At the r2SCAN level, delta-Ni₂Al₃ shows a net magnetization of 0.0 μB/atom. According to r2SCAN, RhIrP in Pnma has a net magnetization of 0.0 μB/atom. At the r2SCAN level, Sc2TcZn3 in R-3m shows a net magnetization of 0.0 μB/atom. At the r2SCAN+D4 level, Zr₂RhIrBi₂ in P4̄m2 shows a net magnetization of 0.0 μB/atom. At the r2SCAN+rVV10 level, LiWSbO₆ in Pbcn shows a net magnetization of 0.0 μB/atom. At the r2SCAN level, CaSiB in P6₃/mmc shows a net magnetization of 0.0 μB/atom. According to r2SCAN+rVV10, RbGaBr₃ in R3̄ has a net magnetization of 0.0 μB/atom. At the r2SCAN level, NaMg₄(AsO₄)₃ in I4̄2d shows a net magnetization of 0.0 μB/atom. According to HSE06, RbBaInAs2 in C2/m has a net magnetization of 0.0 μB/atom. According to r2SCAN+rVV10, Tl₂ZnTe₂ in Ibam has a net magnetization of 0.0 μB/atom. At the r2SCAN level, LuAlF6 in P42/n shows a net magnetization of 0.0 μB/atom. According to HSE06, CuZn4PS3 in P3m1 has a net magnetization of 0.0 μB/atom. According to r2SCAN, Y₃Tc in Pnma has a net magnetization of 0.0 μB/atom. At the r2SCAN level, SrBe₃P₃ in Pm3̄n shows a net magnetization of 0.0 μB/atom. According to PBEsol, Zr₃Ti₂Sn₃ in P6₃/mcm has a net magnetization of 0.0 μB/atom. At the r2SCAN+rVV10 level, RbCdSb in P6̄m2 shows a net magnetization of 0.0 μB/atom.